crystal; symmetry; functional; formation energy from the elements [eV per atom]
AlSn; Pm-3m, no. 221; PBE; 0.19